{"compound": "Sn4Tb3Li4", "space_group": "Immm", "system": "(011) face", "method": "RPBE", "remark": "on (011), N next to Li and Tb, H to Sn and Tb", "energy of NH3's fragments side by side in RPBE [eV]": -0.70}
{"compound": "ScWB3", "space_group": "Cmcm", "method": "DFT-r2SCAN", "formation energy [eV/atom]": -0.7}
{"compound": "InZnAsTe", "space_group": "Pmn21", "system": "neutral vacancy on the Te sublattice", "method": "r2SCAN+rVV10", "change of the net moment by a vacancy [μB]": 0.00}
{"compound": "SnZr2N", "space_group": "P63/mmc", "system": "(10-11) face", "method": "DFT-r2SCAN", "surface energy [J/m2]": 1.4}